ordered Ba₂Sb₀.₅P₀.₅ (#63) | TM (remark: doubtful: it includes the strain energy of another functional's geometry) | energy of mixing from Ba2Sb and Ba2P in the I4/mmm structure 27.49 meV/atom
Ba8SbP3 (Amm2) | LDA (remark: doubtful: it includes the strain energy of another functional's geometry) | energy of mixing from Ba2Sb and Ba2P in the I4/mmm structure 17.94 meV/atom